According to transition-state theory on r²SCAN+rVV10, the reaction N-H* + MoF6 → N-MoF5* + HF on amorphous Si₃N₄ surface with 4.3 NH₂ nm⁻² and 4.3 NH nm⁻² (1.16 nm² cell, gas at 10 Pa) (remark: this method missed its lab check on sticking probabilities; a lower path may exist; its edge-sharing tetrahedra may be unusually reactive; one patch of a glass that a learned potential made; the slab has a lower form) has a common logarithm of the net per-site reaction rate in s⁻¹ at 150 °C, competition from other reactions ignored of 4.2, a common logarithm of the net per-site reaction rate in s⁻¹ at 250 °C, competition from other reactions ignored of 4.0, a common logarithm of the net per-site reaction rate in s⁻¹ at 350 °C, competition from other reactions ignored of 3.4 and a common logarithm of the net per-site reaction rate in s⁻¹ at 450 °C, competition from other reactions ignored of 2.8. At the LDA level, w-Al₀.₇₅Sc₀.₂₅N:Lu with Lu at 12.5% of cation sites (stress-free, one quasi-random Al30Sc12Lu6N48 cell, single domain) (remark: the same calculation in r2SCAN+rVV10 missed its lab check) shows a d33 of 36.0 pm/V, a d31 of -13.0 pm/V, a d15 of -2.5 pm/V and a clamped-film piezoelectric coefficient d33,f along c of 16.22 pm/V.